In-Zn-O in the amorphous phase (In:Zn at. ratio 1:1), O atom (bonded to 1 In and 3 Zn; 3.12 Å from the defect) at an O vacancy holding one H (charge +1; as H on metal; the missing O was bonded to 1 In and 2 Zn; nearest metals Zn at 1.8 Å, Zn at 1.9 Å, In at 2.4 Å, In at 3.4 Å and Zn at 3.5 Å) / LAK on r2SCAN geometries (remark: such values missed their lab check; a learned potential made the glass) / NQCC C_Q for ¹⁷O -2.21 MHz